Computed values

CsFe(SO4)2 (P-3) by r2SCAN + SOC => MAE per unit volume 0.051 MJ/m³, magnetic anisotropy energy (MAE) 0.058 meV per magnetic atom
Li2CdHfF8 (I-4) by r2SCAN shifted to the HSE06 gap => direct-transition absorption onset at α = 1 × 10⁴ cm⁻¹ 8.40 eV, calculated absorption onset energy minus bandgap 0.20 eV, direct-transition absorption onset at α = 10 × 10⁴ cm⁻¹ 8.81 eV, α$_{dir}$(589 nm) 0.00 per μm, ideal solar cell efficiency η (thickness L = 0.5 μm, direct absorption) 0.0 %